Crystal  Theory  ΔH_298K for the reaction [eV]
the reaction NiCp(NO)(g) + 2 SiH3CH3(g) → NiSi2(s) + CpH(g) + 3/2 H2(g) + NO(g) + 2 CH4(g)  CCSD(T) with measured sublimation enthalpies and rev-vdW-DF2's formation energy of the solid  -1.17